gaseous MoO2(OMe)2⁻, doublet, anion of: dimethoxodioxomolybdenum by ωB97X-D3(BJ) => sum of Hirshfeld atomic spin populations within each methoxy group 0.07
Si(100)-(2×1) with two H atoms per dimer, one at each end, Hf atom (in HfI3; bonded to 3 I, and to Si of the surface) of the adsorbed product of the step Si-H* + HfI4 → Si-HfI3* + HI, surface coverage 0.85 nm⁻² by r2SCAN ΔSCF on r2SCAN+rVV10 geometries (remark: not checked against measurements; the product may have lower forms; less sure for a transition metal in a compound) => initial-state Hf 4f7/2 chemical shift referenced to Hf bonded to 4 I atoms in the free HfI4 molecule -0.31 eV
HF-induced splitting of ScF2(H2O)-OSc(OH)2(H2O) (Sc2O3 model cluster) at its Sc–O bond with H3O⁺ as co-reactant under aqueous conditions, microsolvated by 3 additional H2O, c(preassociated etchant) = 1 mol/L, entering ligand first adds to the metal center by PBE0-D3(BJ)/SMD//B3LYP-D4 (remark: this method missed its lab check; the metal has fewer neighbors than in many solids, so may react far more easily than its film; the metal may hold too few waters; ωB97M-V's barriers on metals are below measured ones; forms with a further bridge, which can be much lower, were left out) => overall free-energy barrier ΔG‡ (25 °C, largest climb from the reactants or any earlier minimum) 38.8 kJ mol⁻¹, log10 of the reaction rate per bond in 1/s from the Eyring equation at 25 °C with the preassociated etchant complex at 1 M 6.0
gaseous TaF3Cl2⁺, doublet, cation of: dichlorotrifluorotantalum by ωB97X-D3(BJ) => θ_max(Cl–Ta–F) 152 degrees, narrowest F–Ta–F angle 100 degrees, maximum F-Ta-F angle 112 degrees
gas-phase reaction CH3C(O)OH + SiH(NH2)3 → H2 + Si(NH2)3(OC(O)(CH3)), second reactant: a molecular model of a hydride on nitride; surface modeled: silicon nitride by transition-state theory with Eckart tunneling on PBE0-D3(BJ)//ωB97X-D3(BJ) (remark: not checked against measurements) => log10(k_∞/cm³ molecule⁻¹ s⁻¹) at 100 °C -24.8, log10(k_∞/cm³ molecule⁻¹ s⁻¹) at 200 °C -22.9, log10(k_∞/cm³ molecule⁻¹ s⁻¹) at 300 °C -21.6, log10(k_∞/cm³ molecule⁻¹ s⁻¹) at 400 °C -20.7
Si52N56H16 supercell representing Si-rich amorphous SiN:H with 13 at% H, reaction Si-N + HF → Si-F + H-N of one molecule with one Si-N bond, 3 typical bonds, averaged by PBE0-D3(BJ) on r2SCAN+rVV10 geometries (remark: barely checked against measurements; the glass is a bond-switching model; probably about 0.2 eV too low, to judge by coupled cluster on molecules; many such bonds gave no path; at some sites the attacked bond doesn't fully break; at some sites a higher saddle may lie on the way) => transition-state energy relative to the gas-phase molecule and pristine glass 0.99 eV, activation energy relative to the molecule's lowest-energy state next to the bond 1.32 eV
L12 Ir3Sc [Pm-3m], structure optimized with r2SCAN by r2SCAN + Boltzmann transport with a constant mean free path (remark: this method missed its lab check) => apparent Hall density at T = 295 K based on the magnitude of the average R_H 12.3 ×10²² cm⁻³, μ_H/λ at 295 K (mean free path λ in nm) 0.810 cm²/(V s)
SiCl2F2 adsorbed on Si-terminated Mo3Si(110) by r2SCAN+rVV10//rev-vdW-DF2 (remark: the same calculation in rev-vdW-DF2 missed its lab check) => chemisorption or physisorption energy (negative if bound) -0.39 eV, energy of formation from HF(g), SiH4(g), HCl(g) and H2(g) -4.81 eV
In4IrCa [Pmma], r2SCAN-relaxed structure, b < c < a by HSE06 + Boltzmann transport with a constant mean free path (remark: not checked against measurements) => three-axis average of the transverse orbital MR at a field-mean free path product of 100 T nm 1.2 %, three-axis average of the transverse orbital MR at a field-mean free path product of 1000 T nm 39 %, longitudinal Lorentz-force magnetoresistance Δρ/ρ_0 (three-axis mean, B × mean free path = 100 T nm) 0.43 %, longitudinal Lorentz-force magnetoresistance Δρ/ρ_0 (three-axis mean, B × mean free path = 1000 T nm) 8.4 %
gaseous RuH2, name: ruthenium dihydride by binary-encounter-Bethe (BEB) theory on Hartree-Fock orbitals with an ωB97M-V threshold (remark: not checked against measurements; Hartree-Fock's electronic state may differ from DFT's) => k_iz (Maxwellian, T_e = 2 eV) 4e-16 m³/s, k_iz (Maxwellian, T_e = 3 eV) 2.7e-15 m³/s, k_iz (Maxwellian, T_e = 5 eV) 1.4e-14 m³/s, k_iz (Maxwellian, T_e = 10 eV) 6.2e-14 m³/s
amorphous In-Ga-Zn-O (In:Ga:Zn = 3:1:1), Zn atom (bonded to 4 O at 1.92 to 2.00 Å), defect-free quenched configuration #1 by r2SCAN (remark: such values missed their lab check; a learned potential made the glass; the sign means little, as η is near 1) => QCC C_Q for Zn-67 9.7 MHz, asymmetry parameter η of the electric field gradient tensor 0.95
sodium–barium neutral-atom pair in isolation, lowest state found, φ defined by V(r) = (Z_1Z_2e²/4πε_0r)φ(r) by scalar-relativistic r2SCAN (remark: not checked against measurements) => screening function of the repulsive pair potential at 0.5 Å 0.0649, screening function of the repulsive pair potential at 0.6 Å 0.0462, screening function of the repulsive pair potential at 0.7 Å 0.0331, screening function of the repulsive pair potential at 0.8 Å 0.0233, screening function of the repulsive pair potential at 0.9 Å 0.0166, screening function of the repulsive pair potential at 1 Å 0.0122
gas-phase dissociative electron attachment e⁻ + SeHMe → SeMe + H⁻ by ωB97M-V//ωB97X-D3(BJ) (remark: not checked against measurements) => 0 K thermochemical limit for the reaction 2.36 eV
hexagonal lanthanum oxide, carbon dopant on an oxygen site, charge -2, on the O site with 6 La at 2.73 Å, atom: C with 6 La at 2.67 to 2.69 Å and 6 O at 3.24 to 3.25 Å, part of the defect by HSE06 ΔSCF on r2SCAN geometries (remark: such values missed their lab check) => C 1s core-level binding energy shift relative to substitutional C on the La site in charge state +1 -10.37 eV
gaseous Mo(CO)3(PF3), name: tricarbonyl(trifluorophosphine)molybdenum by binary-encounter-Bethe (BEB) theory on Hartree-Fock orbitals with an ωB97M-V threshold (remark: not checked against measurements; Hartree-Fock's electronic state may differ from DFT's) => k_iz (Maxwellian, T_e = 2 eV) 7.6e-16 m³/s, k_iz (Maxwellian, T_e = 3 eV) 4.4e-15 m³/s, k_iz (Maxwellian, T_e = 5 eV) 2.3e-14 m³/s, k_iz (Maxwellian, T_e = 10 eV) 1.1e-13 m³/s
amorphous In-Ga-Zn-O (In:Ga:Zn = 10:1:1), In atom (bonded to 6 O; to 5 O without the defect; 2.94 Å from the defect) at an O vacancy holding two H (charge +2; as one H on metal and a hydroxyl; the missing O was bonded to 3 In and 1 Zn; nearest metals In at 1.9 Å, In at 2.3 Å, Zn at 2.6 Å, In at 2.8 Å and In at 3.4 Å) by LAK on r2SCAN geometries (remark: such values missed their lab check, which had only other elements; a learned potential made the glass) => C_Q(¹¹⁵In) -216 MHz